DFT results

| compound | symmetry | system | theory | calculated energy gap [eV] |
|---|---|---|---|---|
| Mg3BN3 | P4/mmm | -2.4% uniaxial strain along [110] | HSE06 | 1.34 |
| In3Ga2As2Bi3 | R3m | on the lattice of In3Ga2As2Sb3 | optB86b-vdW | 0.00 |
| layered LiNbO2 | - | - | r2SCANh | 2.39 |
| tetragonal InGa2AlAs4 | I-4 | - | evGW@r2SCAN | 1.68 |
| rhombohedral MgLuCu3Ag | R3m | - | HSE06 | 0.00 |
| GaIn2BP4 | Pm | - | LAK | 1.06 |
| MoSe3 | P6322 | - | SG4 | 0.00 |
| monoclinic Mg8SeSTe6 | Pm | - | TPSSh | 3.25 |